DFT results

HSE06 on r2SCAN geometries predicts that an O atom (bonded to 3 In and 1 Zn; 3.65 Å from the defect) at an O vacancy holding two H (charge +2; as one H on metal and a hydroxyl; the missing O was bonded to 1 In and 2 Zn; nearest metals Zn at 1.7 Å, In at 2.1 Å, Zn at 2.5 Å, In at 3.4 Å and In at 3.5 Å) in amorphous In-Zn oxide (In:Zn = 2:1) (remark: such values missed their lab check; a learned potential made the glass) has a ¹⁷O C_Q of 1.17 MHz.